Computed values

HISS gives Cu1 Sn1 Y1 in P63mc, no. 186 (remark: without LO-TO splitting) a highest phonon wavenumber at q = 0 (without LO–TO splitting) of 203 cm⁻¹.